DFT results

According to GW (G₀W₀@r2SCAN), PbCd16Be7O24 (space group Pm) (start: r²SCAN) has a calculated band gap of 0.96 eV.